DFT results

## Ca2W2N5 in C2/m, (001) surface, 22.8 Å film
PET-MAD-S 1.6 (machine-learned potential) results
surface energy: 0.61 J/m2